orthorhombic MgGeN2 [Pna21], temperature: 300, mass of: Mg, mass: 65.4; Boltzmann equation in the hybrid HSE06, with Mg's mass set to 65.4; share of the lattice thermal conductivity that is tunnelling between modes at 300 K by the Boltzmann equation in HSE06, with one element's mass changed: 0.47 %; share of the heat-carrying phonons' scattering that is by four-phonon collisions at 300 K by the Boltzmann equation in HSE06, with one element's mass changed: 2.5 %; free path beyond which half of the heat is carried at 300 K by the Boltzmann equation in HSE06, with one element's mass changed: 336.5 nm; lattice thermal conductivity along a at 300 K by the Boltzmann equation in HSE06, with one element's mass changed: 54.44 W/(m K); lattice thermal conductivity along b at 300 K by the Boltzmann equation in HSE06, with one element's mass changed: 56.29 W/(m K); lattice thermal conductivity along c at 300 K by the Boltzmann equation in HSE06, with one element's mass changed: 58.04 W/(m K)
orthorhombic AlCuSSe [I2_12_12_1, no. 24], temperature: 300, mass of: Al, mass: 69.7; Boltzmann equation in the hybrid HSE06, with Al's mass set to 69.7; share of the lattice thermal conductivity that is tunnelling between modes at 300 K by the Boltzmann equation in HSE06, with one element's mass changed: 2.00 %; share of the heat-carrying phonons' scattering that is by four-phonon collisions at 300 K by the Boltzmann equation in HSE06, with one element's mass changed: 15.0 %; free path beyond which half of the heat is carried at 300 K by the Boltzmann equation in HSE06, with one element's mass changed: 144.4 nm; lattice thermal conductivity along a at 300 K by the Boltzmann equation in HSE06, with one element's mass changed: 6.00 W/(m K); lattice thermal conductivity along b at 300 K by the Boltzmann equation in HSE06, with one element's mass changed: 5.56 W/(m K); lattice thermal conductivity along c at 300 K by the Boltzmann equation in HSE06, with one element's mass changed: 6.17 W/(m K)
rhombohedral ordered Mg0.8Hg0.2S [R3m, no. 160], temperature: 300, mass of: Hg, mass: 112.4; Boltzmann equation in the hybrid HSE06, with Hg's mass set to 112.4; share of the lattice thermal conductivity that is tunnelling between modes at 300 K by the Boltzmann equation in HSE06, with one element's mass changed: 2.07 %; share of the heat-carrying phonons' scattering that is by four-phonon collisions at 300 K by the Boltzmann equation in HSE06, with one element's mass changed: 19.0 %; free path beyond which half of the heat is carried at 300 K by the Boltzmann equation in HSE06, with one element's mass changed: 26.1 nm; lattice thermal conductivity along a at 300 K by the Boltzmann equation in HSE06, with one element's mass changed: 11.44 W/(m K); lattice thermal conductivity along b at 300 K by the Boltzmann equation in HSE06, with one element's mass changed: 11.44 W/(m K); lattice thermal conductivity along c at 300 K by the Boltzmann equation in HSE06, with one element's mass changed: 2.52 W/(m K)
monoclinic Ba3Ca2N6Si2 [C2/c, no. 15], temperature: 300, mass of: Ba, mass: 40.1; Boltzmann equation in the hybrid HSE06, with Ba's mass set to 40.1; share of the lattice thermal conductivity that is tunnelling between modes at 300 K by the Boltzmann equation in HSE06, with one element's mass changed: 13.00 %; share of the heat-carrying phonons' scattering that is by four-phonon collisions at 300 K by the Boltzmann equation in HSE06, with one element's mass changed: 7.4 %; free path beyond which half of the heat is carried at 300 K by the Boltzmann equation in HSE06, with one element's mass changed: 21.2 nm; lattice thermal conductivity along a at 300 K by the Boltzmann equation in HSE06, with one element's mass changed: 4.46 W/(m K); lattice thermal conductivity along b at 300 K by the Boltzmann equation in HSE06, with one element's mass changed: 3.17 W/(m K); lattice thermal conductivity along c at 300 K by the Boltzmann equation in HSE06, with one element's mass changed: 3.09 W/(m K)